Calculations on the transition state of the gas-phase ligand metathesis of CoCl2 with SiH2Cl2 yielding CoHCl and SiHCl3 (quartet spin surface) with ωB97X-D3(BJ) yield a N_α − N_β on the first reactant fragment of 2.86.
Calculations on the reactant complex of the gas-phase oxidative addition Rh(EtCp) + SiHCl3 → RhH(SiCl3)(EtCp) (in the S = 1 spin state) with ωB97X-D3(BJ) yield a N_α − N_β on the first reactant fragment of 1.84.